Calculated properties

r²SCAN predicts that Y4Ir2AgAuC2 (I4/mmm) has a volume of 19.3 Å³ per atom.